## CH2CH(CH2)O adsorbed on the Rh (211) facet
rev-vdW-DF2 results
shortest bond from adsorbate C to surface Rh: 2.10 Å
shortest bond from adsorbate O to surface Rh: 2.03 Å
longest C-H bond length within the adsorbate: 1.11 Å
longest C-C bond length within the adsorbate: 1.52 Å
C-O bond length within the adsorbate: 1.48 Å